First-principles data

We ran r2SCAN+rVV10 on Ba₂PdO₃ (001) [Immm] and found that its ionization potential (IP) is 2.41 eV. When PtGe₃O₈ (20-1) [C2/m] is calculated with DFT-r2SCAN, the ionization potential (IP) is 7.27 eV. When Be₅O₄Te (001) [P-42₁m] is calculated with DFT-r2SCAN, the ionization potential (IP) is 5.26 eV. When Y₂MgHfS₆ (11-2) [P2₁/c] is calculated with DFT-r2SCAN, the ionization potential (IP) is 6.13 eV. When MgBeTe₂ (102) [I-42d] is calculated with r2SCAN+rVV10, the ionization potential (IP) is 5.76 eV. When YAl₃C₃ (010) [Pbca] is calculated with DFT-r2SCAN, the ionization potential (IP) is 3.96 eV. When a (103) slab of AgBiS₂ (silver bismuth sulfide) [P4/mmm] is calculated with r2SCAN+rVV10, the ionization potential (IP) is 4.74 eV. When GaSI (010) [Pca2₁] is calculated with r2SCAN+rVV10, the ionization potential (IP) is 6.40 eV. We ran DFT-r2SCAN on RbInO₂ (110) [Pna2₁] and found that its ionization potential (IP) is 3.43 eV. When the (010) surface of Zn4PSeSCl [Pc] is calculated with DFT-r2SCAN, the ionization potential (IP) is 5.80 eV. We ran DFT-r2SCAN on TlGa₉(OH)₁₀F₂₀ (-211) [P-1] and found that its ionization potential (IP) is 8.99 eV. We ran DFT-r2SCAN on Li₄ZnTeO₆ (001) [Fddd] and found that its ionization potential (IP) is 5.50 eV. When the (01-12) surface of Sr3Rh2O9 [R-3c] is calculated with DFT-r2SCAN, the ionization potential (IP) is 6.30 eV. We ran DFT-r2SCAN on YBi₃O₆ (111) [Ia-3] and found that its ionization potential (IP) is 5.06 eV. When CaLaScHfO₆ (100) [P2₁] is calculated with DFT-r2SCAN, the ionization potential (IP) is 5.98 eV. When the (010) surface of LiTaO2 [Cm] is calculated with DFT-r2SCAN, the ionization potential (IP) is 2.70 eV.